DFT results

K₄Mo₅O₁₅(SeO₃)₂·2H₂O [#5] / DFT-r2SCAN / average QTAIM atomic volume of K: 20.6 Å³ / average QTAIM atomic volume of Mo: 9.4 Å³ / average QTAIM atomic volume of H: 2.1 Å³ / average QTAIM atomic volume of Se: 14.2 Å³ / average QTAIM atomic volume of O: 16.5 Å³
Pd₁₄AuSb [#38] / DFT-r2SCAN / average QTAIM atomic volume of Pd: 15.3 Å³ / average QTAIM atomic volume of Au: 17.1 Å³ / average QTAIM atomic volume of Sb: 16.1 Å³